DFT results

* Ca5Mg2Al (Pbam): r²SCAN width of hyperbolic range 0.00 eV, mean interband ε2 from 800 to 2500 nm 38
* YScPt4In2 (P-6m2): r²SCAN width of hyperbolic range 0.00 eV, mean interband ε2 from 800 to 2500 nm 33